Crystal & Symmetry & Functional & Maximum sphere-projected spin moment [μ_B] & ΔE (lowest non-altermagnetic order minus lowest altermagnetic order) [meV per magnetic atom] \\
\hline
CaCrAs2O7 & P21/c & r2SCAN+U & 3.08 & -3.5 \\